DFT results

Q: What does PBEsol + Boltzmann transport with a constant mean free path give for CaHg2 [P6/mmm, hexagonal] (at the r2SCAN equilibrium geometry) (remark: the same calculation in r2SCAN missed its lab check)?
A: The Hall carrier concentration nH at 295 K (from the magnitude of the mean RH) is 2.50 ×10²² cm⁻³ and the Hall mobility at 295 K normalized to a 1 nm mean free path is 1.63 cm²/Vs.